Simulation summary

We ran r2SCAN meta-GGA on an O self-interstitial in SrLa$_{2}$Cu$_{2}$O$_{6}$ (space group I4/mmm) and found that its binding energy of one added O atom is 0.90 eV, its volume that one added O atom takes up is 6.5 Å³, its change of the cell's net moment with one O atom added is 0.00 μB and its size of the change of volume on adding one O atom is 6.5 Å³.
When interstitial O in B82-Zr2Al (space group P63/mmc) is calculated with r2SCAN meta-GGA, the binding energy of one added O atom is 4.48 eV, the volume that one added O atom takes up is 6.7 Å³ and the change of the cell's net moment with one O atom added is 0.00 μB.
We ran r2SCAN meta-GGA on O in an interstitial position in Nb$_{20}$Co$_{3}$Pt$_{6}$Al (space group P2/m) and found that its binding energy of one added O atom is 3.49 eV, its volume that one added O atom takes up is 6.4 Å³ and its change of the cell's net moment with one O atom added is 0.18 μB.
When O in an interstitial position in NbGe$_{2}$ (space group Fddd) is calculated with r2SCAN meta-GGA (remark: in a cell of 12 atoms), the binding energy of one added O atom is 0.83 eV and the volume that one added O atom takes up is 29.4 Å³.